With ωB97X-D3(BJ), we obtain for gaseous AsF2⁺ (singlet, cation of: arsenic difluoride) a zero-point vibrational energy of 0.124 eV.
With r²SCAN+rVV10//rev-vdW-DF2, we obtain for the surface reaction Al(N(CH3)2)2Cl(ads) → Al(N(CH3)2)Cl(ads) + N(CH3)2(ads) on NiAl(110) with mixed Al/Ni termination (remark: this method puts whole depositions too far uphill) a reaction energy at infinite separation of the adsorbed species of 0.58 eV.
Calculations on an O atom (bonded to 1 Ga and 3 Zn; 2.93 Å from the defect) at an O vacancy (charge +2; the missing O was bonded to 1 Ga and 2 Zn; nearest metals Zn at 2.3 Å, Zn at 2.6 Å, Zn at 2.7 Å, Zn at 2.7 Å and Ga at 3.1 Å) in amorphous Ga-Zn oxide (Ga:Zn = 1:5) with r2SCAN (remark: not checked against measurements; a learned potential made the glass; includes a lasting rearrangement of the glass; without the cell's charged background, about 0.2 eV higher per unit of positive charge; with the core hole its sign may differ) yield an initial-state O 1s core-level binding energy shift relative to the O average in the defect-free film of 0.42 eV and an initial-state oxygen 1s core-electron binding energy minus that of the same atom without the defect of -0.15 eV.
With scalar-relativistic r²SCAN, we obtain for an isolated pair of neutral Kr and Ir atoms (lowest electronic state found, positive if the Ir end is positive) a dipole moment at R = 0.8 Å of -0.52 D, a dipole moment at R = 0.9 Å of -0.97 D, a dipole moment at R = 1 Å of -0.84 D, a dipole moment at R = 1.1 Å of -0.20 D, a dipole moment at R = 1.2 Å of 0.21 D and a dipole moment at R = 1.3 Å of 0.34 D.
With RPBE//rev-vdW-DF2, we obtain for the fragmentation of surface-bound SiH2N(C(CH3)(NCH(CH3)2))(CH(CH3)2) into the adsorbates N,N'-diisopropylacetamidinate and SiH2 on the nickel/silicon-terminated (111) face of NiSi (iPr-amd: N,N'-diisopropylacetamidinate) (remark: not checked against measurements) a reaction energy at infinite separation of the adsorbed species of -0.26 eV.
Calculations on H2S on clean monoclinic HfO2(-111) (coverage 0.76 per nm², reacted: split into SH (on Hf) and H (on O), 1 S-H bond opened) with ωB97M-V//r²SCAN+rVV10 (remark: not checked against measurements; other products may be lower) yield an energy change on reactive adsorption of the gas-phase molecule (negative if exothermic) of -1.67 eV.
With transition-state theory with Eckart tunneling on r²SCAN-D4//ωB97X-D3(BJ), we obtain for the gas-phase formation of Ga(CH3)2Cl and CH4 from Ga(CH3)3 and HCl by protonolysis (remark: the same calculation in ωB97M-V missed its lab check on rates) a log10 rate constant (cm3 molecule-1 s-1, 100 °C, high-P limit) of -12.8, a log10 rate constant (cm3 molecule-1 s-1, 200 °C, high-P limit) of -12.8, a log10 rate constant (cm3 molecule-1 s-1, 300 °C, high-P limit) of -12.8 and a log10 rate constant (cm3 molecule-1 s-1, 400 °C, high-P limit) of -12.7.
With HSE06, we obtain for an O atom (bonded to 3 Hf at 2.06 to 2.24 Å; 1.9 Å into the amorphous HfO2 from the interface) in a stack of amorphous InGaZnO4 capped with amorphous HfO2 (remark: one small model of the interface) a ground-state IAO charge of O of -0.80 e.